crystal & system & functional & AlBr displacement along the outward normal at t = 249.22 fs [Å] & AlBr displacement along the outward normal at t = 331.03 fs [Å] & AlBr displacement along the outward normal at t = 416.74 fs [Å] \\
\hline
aluminum (111) (clean starting surface, added bromine coverage 4.8 nm⁻²) & recoil ejection of AlBr from the surface, AlBr with its shared ligands kicked outward normal to the surface, its Al bonded to 7 surface Al atoms and its Br atoms making 1 bonds to surface Al, Al 3.38 Å under the uppermost atom, 0.83 nm², 0 K, one run at 3.276 eV recoil & r2SCAN molecular dynamics & 3.50 & 4.02 & 4.50 \\